Formula	Case	Method	Maximum pull-back force F_max(TiO3) [eV/Å]	TiO3 displacement along the outward normal at peak force [Å]	Ejection angle from the surface normal as the TiO3 clears the surface [°]	Lateral kinetic energy of TiO3 as it clears the surface [eV]	Rotation-vibration kinetic energy of the TiO3 fragment as it breaks free of the surface [eV]	Slab KE as the TiO3 fragment clears the surface [eV]
bare TiN(100) modified by 2:1 O-for-N replacement (2.8/nm²)	recoil ejection of TiO3 from the surface, outward-normal kick to the whole TiO3 group incl. shared ligands, 3 Ti-N and 8 O-Ti bonds to the surface, Ti 1.64 Å below the highest atom, 0.71 nm² cell, 0 K, one trajectory, 19.26 eV recoil	r2SCAN molecular dynamics	8.24	1.19	0	0.00	0.18	2.34